First-principles data

[r2SCAN] In3Ga3PAs5 [R3], Cd_In center (site 3 of 3), 1 in 12 (remark: doubtful: it includes the strain energy of another functional's geometry): substitutional energy = 0.89 eV
[PBEsol] iron nickel telluride (FeNiTe2) [P-3m1] (remark: doubtful): formation energy = -0.11 eV per atom